DFT results

Mo6PtAl (Pm-3), neutral Pt-on-Al antisite defect, cell size N_atoms = 32 / LAK / electronic density of states near the Fermi level (within about 0.4 eV) 0.706 states/eV per atom
NbMoS4 (P-3m1) / SCAN (remark: doubtful) / electronic density of states near the Fermi level (within about 0.4 eV) 0.339 states/eV per atom
CuCo2S4 (I41/amd), neutral Co-on-Cu antisite, 28-atom cell / PBE / electronic density of states near the Fermi level (within about 0.4 eV) 0.536 states/eV per atom / spin polarization ratio near the Fermi energy -1.92 %
NbCo2 (I4_1/amd), ε_biaxial = -1%, strain plane (001) / PBE / electronic density of states near the Fermi level (within about 0.4 eV) 1.568 states/eV per atom
ScTaMo4 (F-43m) / revPBE / electronic density of states near the Fermi level (within about 0.4 eV) 0.582 states/eV per atom
CSi3 (Cm) / SCAN / electronic density of states near the Fermi level (within about 0.4 eV) 0.131 states/eV per atom
SnPtSSe3 (P3m1) / SCAN / electronic density of states near the Fermi level (within about 0.4 eV) 0.136 states/eV per atom
HgZn4As3 (P4/mmm), neutral As-on-Hg antisite defect, cell size N_atoms = 32 / PBEsol / electronic density of states near the Fermi level (within about 0.4 eV) 0.241 states/eV per atom
zincblende SnGe, In at the Sn position, 6.25% In-doped / PBE (remark: doubtful) / electronic density of states near the Fermi level (within about 0.4 eV) 0.127 states/eV per atom
WIr3O8 (Cmmm), As at the O position (site 1 of 3), sublattice concentration 1/16 / PBEsol / electronic density of states near the Fermi level (within about 0.4 eV) 0.409 states/eV per atom
Ru4IrCu3Al6 (Amm2), Ga at the Al position (site 3 of 6), 8.33% Ga-doped / r²SCAN / electronic density of states near the Fermi level (within about 0.4 eV) 0.454 states/eV per atom
MgCd (P3m1) / r²SCAN / electronic density of states near the Fermi level (within about 0.4 eV) 0.353 states/eV per atom
actinium nitride (P6_3mc), Si at the N position, 5.56% Si-doped / PBEsol (remark: doubtful: a missing or small moment may come from starting with too little spin, or none) / electronic density of states near the Fermi level (within about 0.4 eV) 0.306 states/eV per atom
MoAlSi (P3_212), Zn at the Al position, sublattice concentration 1/9 / LDA / electronic density of states near the Fermi level (within about 0.4 eV) 0.425 states/eV per atom
delta-tungsten mononitride (P-6m2), Sb at the W position, 5.56% Sb-doped / PBE / electronic density of states near the Fermi level (within about 0.4 eV) 0.421 states/eV per atom
InCu3O2 (R-3m), Mn at the In position, sublattice concentration 1/4 / PBE (remark: doubtful) / electronic density of states near the Fermi level (within about 0.4 eV) 0.192 states/eV per atom / spin polarization ratio near the Fermi energy -57.75 %